First-principles data

Crystal; Symmetry; System; Functional; Remark; Formation energy E_f [eV]
ScInAl6N8; P3m1; neutral antisite Sc on the In sublattice (Sc(In)), 64-atom host supercell, chemical potentials taken from the elemental phases; LDA; doubtful: it includes the strain energy of another functional's geometry; -4.2